Calculated properties

Formula  Case  Theory  Remark  Segregation energy from its most stable site in bulk Ir (negative if bound) (most stable site) [eV]
Ru at the Σ5 (210)[001] symmetric tilt grain boundary in fcc Ir  1.21 solute atoms per nm²  DFT-r2SCAN  this method missed its lab check; the solute's site lies off the boundary plane  -0.01